With r2SCAN+rVV10//rev-vdW-DF2, we obtain for the reaction 1/2 [Cu(iPr-amd)]2(g) → Cu(s) + CH3CH(CH3)NC(CH3)NC(CH3)CH3(g) + 1/2 H2(g) (iPr-amd: N,N'-diisopropylacetamidinate) (remark: this method missed its lab check, putting depositions too far uphill) an electronic energy change of the reaction, ΔE of 0.52 eV, a reaction free energy at 200 °C with each gas at 1 bar of -0.51 eV, a reaction free energy at 300 °C with each gas at 1 bar of -0.70 eV and a reaction free energy at 400 °C with each gas at 1 bar of -0.88 eV.